DFT results

| Formula | System | Theory | Remark | Reaction energy (each species adsorbed separately) [eV] |
|---|---|---|---|---|
| the reaction Ru(Me-amd)2(CO)2* + O* → Ru(Me-amd)2(CO)* + CO2* on Ru(0001) | Me-amd: N,N'-dimethylacetamidinate | r2SCAN+rVV10//rev-vdW-DF2 | this method puts whole depositions too far uphill | -0.03 |